Simulation summary

hafnon (HfSiO4), substitutional As impurity at the O site (AsO), in the growth that favours it most, with chemical potentials relative to the elements of 0 eV for As and -4.47 eV for O by r2SCAN with HSE06 band edges (remark: not converged with the cell's size; an unsure finite-size correction; not checked against measurements) => formation energy at the VBM for charge state +7 -7.35 eV
bare Ni(111), Cl atom (in ClMoO2; bonded to Mo) of the adsorbed product of the step MoO2Cl2 → MoO2Cl* + Cl*, coverage 1.20 per nm² by PBEsol ΔSCF on r2SCAN+rVV10 geometries (remark: not checked against measurements; the product may have lower forms) => ΔBE(Cl 2p3/2) vs. Cl bonded to Mo in MoO2Cl2(g) (adsorbate-free surface work function Φ added) -2.80 eV
ZrN in Fm-3m, cubic, He bound to the Zr vacancy, He next to 6 N, including the vacancy's formation, He taken from He gas, removed Zr referred to the pure element by RPBE on rescaled r2SCAN geometries (remark: not checked against measurements) => E_sol (no ZPE) 3.16 eV, solution energy E_sol with r²SCAN ZPE 3.24 eV
CH3CH2OH* → CH3CH2O* + H* step on the (0001) facet of Ru precovered with 1.3 DMBD per nm², 1.59 nm² cell, dmbd: 2,3-dimethylbutadiene by optB88-vdW//rev-vdW-DF2 (remark: the same calculation in rev-vdW-DF2 missed its lab check on clean surfaces' barriers; the clean surface's cell may differ in width) => transition-state energy relative to that on the clean surface, both referenced to the gas phase 0.03 eV
HfO2 in Pca2_1, orthorhombic, vacancy–Sc defect pair (VO–ScHf), charge +2, spin 1/2, on the O site with 3 Hf at a mean 2.10 Å, about C1 symmetry, nucleus: O with 2 Hf at 2.06 to 2.18 Å and 1 Sc at 2.09 Å, 2.73 Å from the atom with the most spin by DD-PBE0 on HSE06 geometries (remark: the electron may be partly the host's own; the sign means little, as η is near 1) => eQV_zz/h at the ¹⁷O nucleus -1.13 MHz
third transition state in the aqueous cleavage of the Si-N bond of Si(NH2)2(OH)-NH2 (a cluster model of silicon nitride) by HF with H3PO4, 3 further explicit waters, etchant at 1 mol/L, its parts already together, associative path; at this point: H transfer by B3LYP-D4/C-PCM => d(Si–N) for the bond to the leaving group 1.918 Å, magnitude of the unstable-mode frequency 806 cm⁻¹
reaction MoO2(acac)2* → MoO2(acac)* + acac* on Mo(110) precovered with 14.3 Zn per nm², 1.75 nm² cell, acac: acetylacetonate by RPBE//rev-vdW-DF2 (remark: DFT didn't follow the whole path; the reactant is unbound in this method, so this means little) => ETS − EIS, with the adsorbed reactant as initial state 1.20 eV
solid C6H12BNO3 (SMILES C1C[N+]23CCO[B-]2(O1)OCC3), molecular crystal, space group Pca21, 4 formula units per primitive cell by r2SCAN-D4//rev-vdW-DF2 (remark: the same calculation in rev-vdW-DF2 missed its lab check on differences between like compounds; melting and decomposition are ignored; the molecule's bonding changes as it leaves the crystal) => log10 of the vapor pressure in Pa at 25 °C -4.1, log10 of the vapor pressure in Pa at 150 °C 1.6, log10 of the vapor pressure in Pa at 200 °C 3.0, log10 of the vapor pressure in Pa at 250 °C 4.2, sublimation point at 1 Torr 440 K